{"formula": "Ti5CrSi2", "sg": "P-4m2, no. 115", "xc": "MACE-MPA-0 (machine-learned potential)", "formation energy [eV per atom]": -0.47}
{"formula": "CaPbSn2O6", "sg": "Amm2", "xc": "hybrid DFT (HSE06)", "formation energy [eV per atom]": -1.76}
{"formula": "Co3PtAl4", "sg": "R3, no. 146", "xc": "hybrid DFT (HSE06)", "remark": "doubtful", "formation energy [eV per atom]": -0.65}
{"formula": "V5Se2S2", "sg": "C2/m, no. 12", "xc": "RPA@r2SCAN", "formation energy [eV per atom]": -0.91}
{"formula": "Cd4Zn2SeS3Te2", "sg": "Cm, no. 8", "xc": "DFT (PBEsol)", "formation energy [eV per atom]": -0.47}
{"formula": "PdCoNiAuIn6", "sg": "Pm, no. 6", "xc": "PET-OMat-S (machine-learned potential)", "formation energy [eV per atom]": -0.17}
{"formula": "ordered Cs1.5K1.5As", "sg": "R-3m, no. 166", "xc": "DFT (r2SCAN)", "formation energy [eV per atom]": -0.27}
{"formula": "IrAu2Zn5", "sg": "I4/mmm", "xc": "DFT (r2SCAN)", "formation energy [eV per atom]": -0.22}